Calculated properties

HSE06@PBE gives rhombohedral SnSi3 [R3m, No. 160] a calculated band gap of 0.65 eV.